Computed values

the aqueous cleavage of the Si-O bond of Si(CH3)(OH)2-OSiH3 (a cluster model of a low-k organosilicate) by NH3, 3 further explicit waters, etchant at 1 mol/L, associative path / r2SCAN-D4/SMD//B3LYP-D4 (remark: this method missed its lab check) / Gibbs energy of the reactant complex relative to the separated reactants (25 °C) 15.6 kJ/mol / Gibbs energy of the first transition state relative to the separated reactants (Si-N forms, 25 °C) 57.3 kJ/mol / Gibbs energy of the intermediate relative to the separated reactants (adduct, 25 °C) 54.3 kJ/mol / Gibbs energy of the second transition state relative to the separated reactants (Si-O breaks, 25 °C) 100.4 kJ/mol / Gibbs energy of the product complex relative to the separated reactants (25 °C) 66.9 kJ/mol
the aqueous cleavage of the Si-Si bond of SiH2(SiH3)-SiH3 (a cluster model of silicon) by water (helped by NH3), 3 further explicit waters, etchant at 1 mol/L, associative path / ωB97M-V/SMD//B3LYP-D4 (remark: this method missed its lab check) / Gibbs energy of the reactant complex relative to the separated reactants (25 °C) 28.8 kJ/mol / Gibbs energy of the first transition state relative to the separated reactants (Si-O forms, 25 °C) 79.5 kJ/mol / Gibbs energy of the first intermediate relative to the separated reactants (adduct, 25 °C) 74.2 kJ/mol / Gibbs energy of the second transition state relative to the separated reactants (Si-Si breaks, 25 °C) 85.0 kJ/mol / Gibbs energy of the second intermediate relative to the separated reactants (with the bond broken and a new group on the center, 25 °C) 74.4 kJ/mol / Gibbs energy of the third transition state relative to the separated reactants (H transfer, 25 °C) 76.6 kJ/mol
the aqueous oxidation of the Si-H bond of Si(OSiH3)(SiH3)(OH)-H (a cluster model of silicon with oxygen) by H2O2, 3 further explicit waters, etchant at 1 mol/L, multistep oxidation / ωB97M-V/C-PCM//B3LYP-D4 (remark: this method missed its lab check) / Gibbs energy of the reactant complex relative to the separated reactants (25 °C) 26.8 kJ/mol / Gibbs energy of the intermediate relative to the separated reactants (adduct, 25 °C) 68.1 kJ/mol / Gibbs energy of the second transition state relative to the separated reactants (H-O forms, Si-H breaks, O-O breaks and H transfer, 25 °C) 122.4 kJ/mol / Gibbs energy of the product complex relative to the separated reactants (25 °C) -437.2 kJ/mol
F⁻-induced scission of the Si-Br bond of the halogen-etched Si model cluster Si(SiH3)3-Br in water, 3 extra explicit H2O, [etchant] = 1 M, associative pathway / ωB97M-V/C-PCM//B3LYP-D4 (remark: this method missed its lab check) / Gibbs energy of the reactant complex relative to the separated reactants (25 °C) 44.3 kJ/mol / Gibbs energy of the intermediate relative to the separated reactants (adduct, 25 °C) -48.9 kJ/mol / Gibbs energy of the product complex relative to the separated reactants (25 °C) -54.1 kJ/mol